Calculated properties

| formula | symmetry | case | functional | minimum O-Ti distance [Å] | O offset from the closest perfect-lattice C position (a vacancy) [Å] |
|---|---|---|---|---|---|
| TiC | Fm-3m, cubic | oxygen trapped by the carbon vacancy, O next to 6 Ti | DFT (r2SCAN) | 2.21 | 0.00 |